compound & case & functional & remark & result \\
\hline
the gas-phase reaction InMe2(NH2) → InMe(NH2) + Me & - & ωB97M(2)//PBE0-D3(BJ) & not checked against measurements & bond dissociation enthalpy at 298 K 272.6 kJ/mol \\
gas-phase reaction ReF6 → ReF5 + F & - & r²SCAN-D4//PBE0-D3(BJ) & spin-orbit coupling is treated only roughly & bond dissociation enthalpy at 298 K 427.9 kJ/mol \\
the gas-phase reaction AlH2 → AlH + H & - & ωB97M-V//PBE0-D3(BJ) & not checked against measurements & bond dissociation enthalpy at 298 K 192.3 kJ/mol; Gibbs energy of reaction at 298 K and 1 bar 166 kJ/mol; Gibbs energy of reaction at 500 K and 1 bar 147 kJ/mol; Gibbs energy of reaction at 700 K and 1 bar 128 kJ/mol \\
gas-phase reaction Cu(nacnac)(C2Me2) → Cu(nacnac) + butyne & C2Me2: 2-butyne, butyne: 2-butyne, nacnac: N,N'-dimethyl-2,4-pentanediiminato & r²SCAN-D4//PBE0-D3(BJ) & this method missed its lab check & bond dissociation enthalpy at 298 K 150.0 kJ/mol \\
the gas-phase reaction Zr(NMe2)2 → Zr(NMe2) + NMe2 & - & CCSD(T)//PBE0-D3(BJ) & not checked against measurements; a ground state's spin is unsure & bond dissociation enthalpy at 298 K 380.4 kJ/mol \\
gas-phase reaction Ti(MeCp)Et3 → Ti(MeCp)Et2 + Et & - & PBE0-D3(BJ) & - & bond dissociation enthalpy at 298 K 202.3 kJ/mol; reaction entropy at 298 K and 1 bar 180 J/(mol K) \\
the gas-phase reaction SiH3Br → SiH2Br + H & - & ωB97M(2)//PBE0-D3(BJ) & - & bond dissociation enthalpy at 298 K 382.8 kJ/mol \\
gas-phase reaction ScCp2(NHMe) → ScCp2 + NHMe & - & CCSD(T)//PBE0-D3(BJ) & not checked against measurements & bond dissociation enthalpy at 298 K 374.8 kJ/mol \\
the gas-phase reaction AlHBr2 → AlHBr + Br & - & PBE0-D3(BJ) & not checked against measurements & bond dissociation enthalpy at 298 K 409.7 kJ/mol; reaction entropy at 298 K and 1 bar 134 J/(mol K) \\
gas-phase reaction RuH2(CO)4 → RuH2(CO)3 + CO & - & ωB97M-V//PBE0-D3(BJ) & this method missed its lab check & bond dissociation enthalpy at 298 K 148.2 kJ/mol; Gibbs energy of reaction at 298 K and 1 bar 100 kJ/mol; Gibbs energy of reaction at 500 K and 1 bar 67 kJ/mol; Gibbs energy of reaction at 700 K and 1 bar 33 kJ/mol \\
gas-phase reaction Ru(OAc)2 → Ru(OAc) + OAc & - & PBE0-D3(BJ) & not checked against measurements & bond dissociation enthalpy at 298 K 439.2 kJ/mol; reaction entropy at 298 K and 1 bar 210 J/(mol K) \\
gas-phase reaction Ru(CO)4(NCMe) → Ru(CO)4 + MeCN & NCMe: acetonitrile & r²SCAN-D4//PBE0-D3(BJ) & this method missed its lab check & bond dissociation enthalpy at 298 K 94.5 kJ/mol \\
gas-phase reaction GaF3(CO) → GaF3 + CO & - & r²SCAN-D4//PBE0-D3(BJ) & this method missed its lab check & bond dissociation enthalpy at 298 K 53.5 kJ/mol \\
the gas-phase reaction In(mmp)3 → In(mmp)2 + mmp & mmp: 1-methoxy-2-methyl-2-propoxo & ωB97M(2)//PBE0-D3(BJ) & not checked against measurements & bond dissociation enthalpy at 298 K 372.4 kJ/mol \\
the gas-phase reaction SiF2(OH)2 → SiF(OH)2 + F & - & ωB97M(2)//PBE0-D3(BJ) & - & bond dissociation enthalpy at 298 K 679.6 kJ/mol \\
the gas-phase reaction SnF4(SMe2) → SnF4 + Me2S & - & CCSD(T)//PBE0-D3(BJ) & not checked against measurements & bond dissociation enthalpy at 298 K 89.8 kJ/mol \\